Simulation summary

- Mg2CuScS4 (space group Fmm2): PBEsol V/N 21.4 Å³/atom